Simulation summary

1. monoclinic Ni5Ir (space group C2/m, #12): r²SCAN net magnetic moment μ 0.8 μ_B/atom
2. Mn24Fe5 (space group Fmm2): r²SCAN (remark: the magnetic order is undecided) net magnetic moment μ 0.0 μ_B/atom
3. Sr5As3Cl (space group P63/mcm): r²SCAN+rVV10 net magnetic moment μ 0.0 μ_B/atom
4. tetragonal Y4TiN4 (space group I4/m, #87): r²SCAN (remark: the magnetic order is undecided) net magnetic moment μ 0.0 μ_B/atom
5. orthorhombic CaPt5Si2 (space group Immm, #71): r²SCAN net magnetic moment μ 0.0 μ_B/atom
6. LaNi2Rh3 (space group P6/mmm): r²SCAN net magnetic moment μ 0.0 μ_B/atom
7. rhombohedral ordered Mg0.5Cd0.5Te0.5Se0.5 (space group R3m, #160): r²SCAN net magnetic moment μ 0.0 μ_B/atom
8. alpha-Ag3VO4: r²SCAN net magnetic moment μ 0.0 μ_B/atom
9. rhombohedral AgScS2 (space group R3m, #160): r²SCANh net magnetic moment μ 0.0 μ_B/atom
10. CuAu-I Ga0.5Al0.5As: r²SCANh net magnetic moment μ 0.0 μ_B/atom
11. Ca2WO5 (space group P21/c): r²SCAN+rVV10 net magnetic moment μ 0.0 μ_B/atom
12. tetragonal La4ThSb5 (space group I4/m, #87): r²SCAN net magnetic moment μ 0.0 μ_B/atom
13. tetragonal HoAgS2 (space group P4_32_12, #96): r²SCANh (remark: 4f moments left out) net magnetic moment μ 0.0 μ_B/atom
14. tetragonal ThOTe (space group P4/nmm, #129): HSE06+D3 net magnetic moment μ 0.0 μ_B/atom
15. tetragonal ordered Sr0.8Ca0.2O (space group I4/m, #87): r²SCAN net magnetic moment μ 0.0 μ_B/atom
16. cubic Ti2NbZn (space group Fm-3m, #225): r²SCAN+rVV10 (remark: the magnetic order is undecided) net magnetic moment μ 0.0 μ_B/atom